Compound	Symmetry	Theory	Result	lab value
C₁₈H₁₃ClN₂O₂	P1̄	r2SCAN+rVV10 shifted to the HSE06 gap	589 nm refractive index for polarization 45° off the c-axis 1.56; 589 nm refractive index for polarization 49° off the c-axis 2.23; refractive index at 589 nm for light polarized at 32° to b 2.69	-
CuGa₃P₂Se₂	P4̄m2	r2SCAN shifted to the HSE06 gap	n⊥c (λ = 589 nm) 3.22; refractive index n in the crystallographic c direction at λ = 589 nm 3.36	-
Mn₃GeI₈	R3̄m	r2SCAN+U+rVV10 shifted to the HSE06 gap	n⊥c (λ = 589 nm) 2.50; refractive index n in the crystallographic c direction at λ = 589 nm 2.39	-
PbGa₂UCl₈	P2/m	r2SCAN+rVV10 shifted to the HSE06 gap	589 nm refractive index for polarization 31° off the c-axis 1.90; index of refraction for b-polarized light (589 nm) 1.98; refractive index n at 36° from [100] (λ = 589 nm) 2.05	-
CaSn₂S₅	Pmmn	r2SCAN+rVV10 shifted to the HSE06 gap	RI at 589 nm (along a) 2.43; index of refraction for b-polarized light (589 nm) 2.50; refractive index n in the crystallographic c direction at λ = 589 nm 2.56	-
ScBe₃As₃	R3̄	r2SCAN shifted to the HSE06 gap	n⊥c (λ = 589 nm) 4.35; refractive index n in the crystallographic c direction at λ = 589 nm 4.85	-
K₂Na₂P₄O₁₂·2H₂O	P1̄	r2SCAN shifted to the HSE06 gap	refractive index n at 35° from [100] (λ = 589 nm) 1.50; refractive index at 589 nm for light polarized at 30° to b 1.51; 589 nm refractive index for polarization 12° off the c-axis 1.52	-
rubidium hexafluorotantalate(V)	R3̄	r2SCAN shifted to the HSE06 gap	n⊥c (λ = 589 nm) 1.50; refractive index n in the crystallographic c direction at λ = 589 nm 1.51	-
Ba₂InTaS₆	P2₁/c	r2SCAN+rVV10 shifted to the HSE06 gap	589 nm index of refraction with vibration direction approximately normal to (100) 3.72; 589 nm refractive index for polarization 7° off the c-axis 3.76; index of refraction for b-polarized light (589 nm) 3.81	-
CaLaON	R3m	r2SCAN shifted to the HSE06 gap	n⊥c (λ = 589 nm) 2.44; refractive index n in the crystallographic c direction at λ = 589 nm 2.30	-
BiInSnBr₆	P3̄1c	r2SCAN shifted to the HSE06 gap+SOC	n⊥c (λ = 589 nm) 2.74; refractive index n in the crystallographic c direction at λ = 589 nm 2.75	-
MnGaIO₆	P3̄1c	r2SCAN shifted to the HSE06 gap	n⊥c (λ = 589 nm) 2.02; refractive index n in the crystallographic c direction at λ = 589 nm 1.98	-
Cd3In2Br8	C2/m	r2SCAN+rVV10 shifted to the HSE06 gap	index of refraction for b-polarized light (589 nm) 2.12; 589 nm refractive index for polarization 16° off the c-axis 2.14; refractive index n at 34° from [100] (λ = 589 nm) 2.23	-
Sr2LaFe3O9	P-3m1	r2SCAN+U shifted to the HSE06 gap	n⊥c (λ = 589 nm) 1.79; refractive index n in the crystallographic c direction at λ = 589 nm 1.84	-
LiAcPH	P4/nmm	r2SCAN shifted to the HSE06 gap	n⊥c (λ = 589 nm) 3.40; refractive index n in the crystallographic c direction at λ = 589 nm 3.74	-
protactinium(V) bromide	P2₁/c	r2SCAN+rVV10 shifted to the HSE06 gap	index of refraction for b-polarized light (589 nm) 2.09; 589 nm refractive index for polarization 61° off the c-axis 2.10; refractive index n at 17° from [100] (λ = 589 nm) 2.19	-
Sr6MgW4O18	P1	r2SCAN+U shifted to the HSE06 gap	589 nm refractive index for polarization 29° off the c-axis 1.95; refractive index at 589 nm for light polarized at 40° to b 2.12; refractive index n at 27° from [100] (λ = 589 nm) 2.12	-
Pb2BrF3	C2/m	r2SCAN shifted to the HSE06 gap	n(589 nm) nearly ⊥ ab 2.00; index of refraction for b-polarized light (589 nm) 2.06; refractive index n at 8° from [100] (λ = 589 nm) 2.09	-
TlP5	Pmc21	r2SCAN shifted to the HSE06 gap	RI at 589 nm (along a) 3.98; index of refraction for b-polarized light (589 nm) 3.87; refractive index n in the crystallographic c direction at λ = 589 nm 4.12	-
LaUCl6	P-6	r2SCAN+U shifted to the HSE06 gap	n⊥c (λ = 589 nm) 1.91; refractive index n in the crystallographic c direction at λ = 589 nm 1.96	-
BaGd₂Cl₈	C2/m	r2SCAN+rVV10 shifted to the HSE06 gap	589 nm refractive index for polarization 40° off the c-axis 1.86; refractive index n at 28° from [100] (λ = 589 nm) 1.89; index of refraction for b-polarized light (589 nm) 1.90	-
C16H16O5S	P-1	r2SCAN+rVV10 shifted to the HSE06 gap	589 nm refractive index for polarization 50° off the c-axis 1.67; refractive index n at 25° from [100] (λ = 589 nm) 1.83; 589 nm refractive index for polarization 45° off the c-axis 1.90	-
Cs3VBr6	R-3c	r2SCAN+U+rVV10 shifted to the HSE06 gap	n⊥c (λ = 589 nm) 1.77; refractive index n in the crystallographic c direction at λ = 589 nm 1.76	-
C₁₂H₂₂CoO₆	P1̄	r2SCAN+rVV10 shifted to the HSE06 gap	refractive index at 589 nm for light polarized at 36° to b 1.50; 589 nm refractive index for polarization 52° off the c-axis 1.68; refractive index n at 43° from [100] (λ = 589 nm) 1.73	-
(NH₄)₂PO₃F	Pna2₁	r2SCAN+rVV10 shifted to the HSE06 gap	RI at 589 nm (along a) 1.47; index of refraction for b-polarized light (589 nm) 1.50; refractive index n in the crystallographic c direction at λ = 589 nm 1.49	-
SnTa₂O₆	C2/m	r2SCAN shifted to the HSE06 gap	index of refraction for b-polarized light (589 nm) 2.16; 589 nm refractive index for polarization 21° off the c-axis 2.21; refractive index n at 46° from [100] (λ = 589 nm) 2.40	SnTa2O6 (C2/c): refractive index = 2.499 (at 589 nm, greatest principal value)
C₁₀H₆O₄N₄	Fmmm	r2SCAN+rVV10 shifted to the HSE06 gap	RI at 589 nm (along a) 1.54; index of refraction for b-polarized light (589 nm) 2.23; refractive index n in the crystallographic c direction at λ = 589 nm 2.24	-
C₁₈H₂₀N₂O₄S₂	P1̄	r2SCAN+rVV10 shifted to the HSE06 gap	589 nm refractive index for polarization 47° off the c-axis 1.57; refractive index n at 19° from [100] (λ = 589 nm) 1.86; refractive index at 589 nm for light polarized at 36° to b 2.10	-
C₃H₁₀CdNO₇P	Cc	r2SCAN+rVV10 shifted to the HSE06 gap	RI at 589 nm (along a) 1.62; index of refraction for b-polarized light (589 nm) 1.65; index of refraction at 589 nm for light polarized perpendicular to the ab-plane 1.66	-
MgMnAs2O7	P21/c	r2SCAN+U shifted to the HSE06 gap	refractive index n at 57° from [100] (λ = 589 nm) 1.77; 589 nm refractive index for polarization 30° off the c-axis 1.79; index of refraction for b-polarized light (589 nm) 1.80	-
Tl2Hg3Te4	C2/c	r2SCAN+rVV10 shifted to the HSE06 gap	589 nm refractive index for polarization 27° off the c-axis 3.89; refractive index n at 54° from [100] (λ = 589 nm) 4.95; index of refraction for b-polarized light (589 nm) 4.97	-
K2TiSeS2	Cmcm	r2SCAN+rVV10 shifted to the HSE06 gap	RI at 589 nm (along a) 2.35; index of refraction for b-polarized light (589 nm) 2.59; refractive index n in the crystallographic c direction at λ = 589 nm 3.57	-